{"formula": "Sr₃CaV₄O₁₂", "sg": "Cm, monoclinic", "xc": "r2SCAN+U", "net spin moment [μB per atom]": 0.00}
{"formula": "SnMo₅O₈", "sg": "P2₁/c, monoclinic", "xc": "r2SCAN+U", "net spin moment [μB per atom]": 0.00}
{"formula": "huntite-type YbAl₃(BO₃)₄", "xc": "r2SCAN meta-GGA", "net spin moment [μB per atom]": 0.05}
{"formula": "Nb₂Fe₃Pt", "sg": "P6₃/mmc, hexagonal", "xc": "r2SCAN meta-GGA", "net spin moment [μB per atom]": 0.00}
{"formula": "Na2TlUCl6", "sg": "R3", "xc": "r2SCAN+U", "net spin moment [μB per atom]": 0.30}
{"formula": "CoPdGa2", "sg": "P4/mmm", "xc": "r2SCAN meta-GGA", "net spin moment [μB per atom]": 0.25}
{"formula": "Ta₂NbSe₂S₄", "sg": "P3m1, trigonal", "xc": "r2SCAN+rVV10", "net spin moment [μB per atom]": 0.26}
{"formula": "NaInTaCl₆", "sg": "P3̄1c, trigonal", "xc": "r2SCAN+rVV10", "net spin moment [μB per atom]": 0.11}
{"formula": "Fr2PuCl6", "sg": "P-3m1", "xc": "r2SCAN+U", "net spin moment [μB per atom]": 0.44}
{"formula": "FePd6Au3", "sg": "P21/m", "xc": "r2SCAN meta-GGA", "net spin moment [μB per atom]": 0.48}
{"formula": "KWF₅", "sg": "C2/c, monoclinic", "xc": "r2SCAN+U", "net spin moment [μB per atom]": 0.00}
{"formula": "MnAt2", "sg": "P-3m1", "xc": "r2SCAN+rVV10", "net spin moment [μB per atom]": 0.00}
{"formula": "NaAgAlF₆", "sg": "P4₂nm, tetragonal", "xc": "r2SCAN meta-GGA", "net spin moment [μB per atom]": 0.00}
{"formula": "MgCoO₃", "sg": "Pnma, orthorhombic", "xc": "r2SCAN+U", "net spin moment [μB per atom]": 0.20}
{"formula": "Sc₂FeRh₉", "sg": "P4/mmm, tetragonal", "xc": "r2SCAN meta-GGA", "net spin moment [μB per atom]": 0.36}
{"formula": "SrMnIrSi2", "sg": "I-4m2", "xc": "r2SCAN meta-GGA", "net spin moment [μB per atom]": 0.54}
{"formula": "RbBaNpO₄", "sg": "I4mm, tetragonal", "xc": "r2SCAN meta-GGA", "net spin moment [μB per atom]": 0.29}
{"formula": "Cs₄EuSn₃Se₉", "sg": "R3, rhombohedral", "xc": "r2SCAN+rVV10", "net spin moment [μB per atom]": 0.41}
{"formula": "K₃Tl₂CaO₆", "sg": "C2/m, monoclinic", "xc": "r2SCAN meta-GGA", "net spin moment [μB per atom]": 0.08}
{"formula": "GdNiSb", "sg": "F-43m", "xc": "r2SCAN meta-GGA", "net spin moment [μB per atom]": 0.00}
{"formula": "K4AcNp3O12", "sg": "Im-3m", "xc": "r2SCAN meta-GGA", "net spin moment [μB per atom]": 0.00}
{"formula": "LiRuCl₆", "sg": "C2/m, monoclinic", "xc": "r2SCAN+rVV10", "net spin moment [μB per atom]": 0.00}
{"formula": "CsFe2As2", "sg": "I4/mmm", "xc": "r2SCAN meta-GGA", "net spin moment [μB per atom]": 0.00}
{"formula": "Ba₂ScGeO₆", "sg": "Fm3̄m, cubic", "xc": "r2SCAN meta-GGA", "net spin moment [μB per atom]": 0.10}
{"formula": "SnP₃O₉", "sg": "P6̄c2, hexagonal", "xc": "r2SCAN meta-GGA", "net spin moment [μB per atom]": 0.00}
{"formula": "WNi2Pt6", "sg": "C2/m", "xc": "r2SCAN meta-GGA", "net spin moment [μB per atom]": 0.00}
{"formula": "Y₂FePt₄Ge₃", "sg": "P4̄m2, tetragonal", "xc": "r2SCAN meta-GGA", "net spin moment [μB per atom]": 0.00}
{"formula": "Fe2Ni5Pd5", "sg": "C2/m", "xc": "r2SCAN meta-GGA", "net spin moment [μB per atom]": 0.98}
{"formula": "SrMnIrAs₂", "sg": "I4̄m2, tetragonal", "xc": "r2SCAN meta-GGA", "net spin moment [μB per atom]": 0.00}
{"formula": "Ca₂V(HPO₄)₂(PO₄)·H₂O", "sg": "C2/c, monoclinic", "xc": "r2SCAN+U", "net spin moment [μB per atom]": 0.09}
{"formula": "Na₂PuCl₅", "sg": "Cmcm, orthorhombic", "xc": "r2SCAN+U", "net spin moment [μB per atom]": 0.62}
{"formula": "SrAc₃Fe₄O₁₂", "sg": "Amm2, orthorhombic", "xc": "r2SCAN+U", "net spin moment [μB per atom]": 0.00}